Calculated properties

DFT-PBEsol run on Cl substituting for Sc at the Σ5 (210)[001] symmetric tilt grain boundary in L12 Al3Sc, 0.89 solute atoms/nm² (remark: not checked against measurements) finished: lowest segregation energy relative to the same kind of site in bulk Al3Sc (negative if bound) = -0.99 eV